DFT results

Calculations on Pt3InSn5 (C2/c, no. 15) with DFT-r2SCAN yield a bulk modulus K of 106 GPa.
With DFT-HSE06, we obtain for CuZnSc2AlO6 (P2/m, no. 10) a computed lowest direct bandgap of 3.70 eV.
Calculations on PrLuO3 perovskite with DFT-r2SCAN yield a ΔEf of -3.71 eV atom⁻¹.
Calculations on Na3SnGe2P3 (Cm, no. 8) with DFT-r2SCAN yield a volume of 23.2 Å3/atom.
Calculations on a (013)-oriented surface of lithium cuprate (Li2CuO2) (Immm, no. 71) with r²SCAN+U+rVV10 yield a γ_surf of 1.02 J m⁻².
With DFT-HSE06, we obtain for Ba2CuGaS4 (I-4, no. 82) a ΔEf of -1.45 eV atom⁻¹.
With DFT-r2SCAN, we obtain for Rh2W3O12 (Cmm2, no. 35) a computed lowest direct bandgap of 0.71 eV.
Calculations on Co12Zn3InN3 (R3m) with DFT-r2SCAN yield a shear modulus G of 91 GPa and a modulus of elasticity of 235 GPa.